How well do first-principles methods describe cubic CdSe (F-43m)?

Band gap. Calculations give 0.37 eV with DFT (LDA), 0.47 eV with DFT-PBEsol, 1.84 eV with GW (G0W0@HSE06), 1.02 eV with DFT-r2SCAN, 1.78 eV with PBEsol with ACBN0's U's, 1.02 eV with GW (G0W0@LDA), 1.88 eV with DD-RSH-CAM with spin-orbit coupling, 0.30 eV with PBEsol+SOC, 1.27 eV with GW (G0W0@PBE), 1.22 eV with LAK, 0.45 eV with PBE+D3(BJ)+SOC, 1.38 eV with GLLB-SC, 1.49 eV with DFT-HSE06 and 1.21 eV with GW (G0W0@PBEsol). Measurements give 1.7 eV (zincblende, 300 K), 1.67 eV (zincblende), 1.71 eV (zinc blende) and 1.68 eV (zincblende, 298 K).

Pressure slope of the gap. Calculations give 40.1 meV/GPa with r2SCAN+rVV10. Measurements give 58 meV/GPa (zincblende).

Electron mobility at 300 K. Calculations give 751.3 cm²/(V s) with PBEsol on HSE06 bands + spin-orbit coupling. Experiment gives 500 cm²/(V s) (β, single crystal, 300 K, largest measured, nearly pure).

Hole mobility at 300 K. Calculations give 49.81 cm²/(V s) with PBEsol on HSE06 bands + spin-orbit coupling. Measurements give 10 cm²/(V s) (zincblende, intrinsic).

Lattice constant a. Calculations give 6.11 Å with MS2, 6.081 Å with OFR2, 6.104 Å with AM05, 6.318 Å with BLYP, 6.248 Å with BEEF-vdW, 6.09 Å with DFT-PBEsol, 6.016 Å with DFT (LDA), 6.111 Å with PBE+D3, 6.201 Å with DFT-PBE, 6.144 Å with DFT-HSE06, 6.101 Å with r2SCAN+rVV10, 6.138 Å with DFT-r2SCAN, 6.132 Å with vdW-DF3-opt2 and 6.138 Å with PBE0. Measurements give 6.04 Å (zincblende, 298 K).

Density. Calculations give 5.6 g/cm³ with r2SCAN+rVV10, 5.837 g/cm³ with DFT (LDA), 5.48 g/cm³ with DFT-HSE06, 5.585 g/cm³ with r2SCAN+D3(BJ), 5.57 g/cm³ with r2SCAN+D4, 5.73 g/cm³ with HSE06+D3, 5.509 g/cm³ with DFT-r2SCAN, 5.331 g/cm³ with DFT-PBE, 5.68 g/cm³ with HSEsol and 5.628 g/cm³ with DFT-PBEsol. In the lab it is 5.74 g/cm³ (zincblende, 300 K), 5.66 g/cm³ (zinc blende) and 5.7 g/cm³ (zincblende, 300 K).